DFT results

## (131) Sc5Al3 surface (C2/m)
r²SCAN results
surface energy per unit area: 1.4 J/m^2

## Hf2TcAl (Fm-3m)
r²SCAN results
mean atomic volume: 18 Å³ per atom

## Zr2PS (R3m)
r²SCAN results
rigidity modulus: 67 GPa
elastic modulus (E): 172 GPa

## CaUO2(SeO3)2 (P-1)
the Bethe-Salpeter equation (on r²SCAN's bands) results
BSE binding energy of the lowest singlet exciton: 1.568 eV
exciton singlet–triplet splitting: 925.0 meV
lowest bright exciton oscillator strength for optimally polarised light: 0.4 per nm³
total oscillator strength of the lowest bright exciton: 0.13 per nm³
energy difference ΔE between the first non-dark singlet state and the lowest singlet state: 585 meV
energy offset ΔE of the lowest optically bright exciton from the lowest singlet state: 585 meV

## orthorhombic MgGeN2
Boltzmann equation in r²SCAN results
coherence fraction κ_C/(κ_P + κ_C) at room temperature from r2SCAN BTE calculations: 0.00 %
ratio of maximum to minimum directional lattice thermal conductivity at room temperature from the Boltzmann transport equation with the r2SCAN functional: 1.08
κ_lat along the lowest-conductivity axis (T = 300 K, BTE, r²SCAN): 62.58 W m⁻¹ K⁻¹
r2SCAN Boltzmann-equation mean phonon linewidth relative to frequency at room temperature: 0.40 %
r2SCAN direction-averaged lattice thermal conductivity κ_L at room temperature: 65.4 W m⁻¹ K⁻¹

## InGeTe3 (P-31m)
HSE06 results
calculated electronic band gap: 1.1 eV

## ZnInAsSe (R3m)
r²SCAN results
density: 5.37 g/cm3
energy above the lowest-energy combination of other phases: 48 meV per atom
cohesive energy of the solid: 2.89 eV/atom

## GaC3NH12 (R3m)
r²SCAN+rVV10 results
formation energy per atom: -0.1 eV/atom

## Cs2PdAs2 (Cmcm)
r²SCAN+rVV10 results
magnetization M: 0.0 Bohr magnetons per atom

## GaPO4 (I-4)
r²SCAN results
density: 3.07 g/cm3
energy above the lowest-energy combination of other phases: 7 meV per atom
cohesive energy of the solid: 5.21 eV/atom
experiment: GaPO4 (α-quartz homeotype, P3121): density 3.57 g/cm³ (single crystal, 298 K)

## W2AlB2 (Cmmm)
r²SCAN results
maximum zone-center phonon frequency without the nonanalytic correction: 734 1/cm
wavenumber of the softest optical phonon: 160 1/cm
phonon ω_rms: 406 1/cm

## Li7W5O16 (P1)
r²SCAN+U results
wavenumber of the softest optical phonon: 65 1/cm